Simulation summary

With r2SCAN ΔSCF on r2SCAN+rVV10 geometries, we obtain for an O atom (bonded to S, and to Hf of the surface; one of 2 alike) of intact adsorbed SO2 on HfO2(-111) (monoclinic, hydroxylated, 2.3 terminal OH nm⁻² + 2.3 bridging OH nm⁻²) (areal coverage of 0.76 per square nanometer) (remark: its lab check passed, but had no case like this) a BE(O 1s) relative to E_vac of the surface prior to adsorption (single-line experimental calibration) of 536.77 eV, a binding energy offset of the oxygen 1s photoemission peak from the substrate's own peak of 1.56 eV, a ΔBE_initial(O 1s) vs. substrate peak of 0.76 eV and a core-hole screening contribution to the O 1s BE shift relative to the substrate signal of 0.80 eV. With HSE06 ΔSCF on r2SCAN+rVV10 geometries, we obtain for a C atom (in a molecule with no bond to the surface; bonded to N and 3 C; one of 2 alike) of intact adsorbed W(NtBu)2(NMe2)2 on (101) face of alpha-cristobalite SiO2 carrying 4.9 hydroxyls per square nanometre as single silanols (areal coverage of 0.61 per square nanometer) (remark: its lab check passed, but had no case like this) a BE(C 1s) relative to E_vac of the surface prior to adsorption (single-line experimental calibration) of 291.37 eV.